Calculated properties

Within transition-state theory on r2SCAN+rVV10, the reaction C4H12NSi* + NH3 → C4H14N2Si + H* at a full inhibitor layer of bis(dimethylamino)dimethylsilane (bound by SiMe2(NMe2)2 + H* → SiC4H12N* + C2H7N; 2.1 per nm²) on amorphous SiO<sub>2</sub> with 4.1 OH/nm² (1.45 nm² periodic slab, gas held at 10 Pa) (remark: this method missed its lab check on layers' densities and losses; one patch of a glass that a learned potential made; the loss may only thin the layer; the slab has a lower form) is found to have a log10 of the net turnover frequency in s⁻¹ at 150 °C, neglecting competing reactions of -10.3, a log10 of the net turnover frequency in s⁻¹ at 250 °C, neglecting competing reactions of -8.3, a log10 of the net turnover frequency in s⁻¹ at 350 °C, neglecting competing reactions of -7.0 and a log10 of the net turnover frequency in s⁻¹ at 450 °C, neglecting competing reactions of -6.0.